DFT results

NiPtBi3 (P2_1/m) (at 4 GPa) was studied in r2SCAN, where its lattice constant a equals 7.525 Å, its lattice constant b equals 3.962 Å, its lattice constant c equals 7.545 Å, its density equals 13.10 g/cm³, its mean distance to the nearest neighbour equals 2.700 Å and its shortest distance from Pt to its first shell of neighbours equals 2.777 Å.